First-principles data

According to r²SCAN, ordered Hf0.5Ti0.5VGe in No. 107 has a bulk modulus B_0 of 141 GPa.

According to r²SCAN, Ag5ZnGa8 in No. 82 has a ħω_p of 4.44 eV, an rms band velocity at the Fermi level of 6.38 ×10⁵ m/s, a λ × ρ_0 of 17.1 ×10⁻¹⁶ Ω m², an ω_p,min of 4.07 eV, a Drude plasma energy (maximum over directions) of 4.61 eV and a product of resistivity and electron mean free path along the most favourable axis of 16.0 ×10⁻¹⁶ Ω m².

According to r²SCAN, MgRuGe in No. 62 has a Ru 4d projected DOS at the Fermi level (states/eV per Ru atom) of 0.73, a Ge 4s projected DOS at the Fermi level (states/eV per Ge atom) of 0.050 and a Ge 4p projected DOS at the Fermi level (states/eV per Ge atom) of 0.26.

According to r²SCAN, HfNbCAs in No. 187 has an average Bader volume of Hf of 12.2 Å3, an average Bader volume of Nb of 13.0 Å3, an average Bader volume of C of 13.4 Å3 and an average Bader volume of As of 21.4 Å3.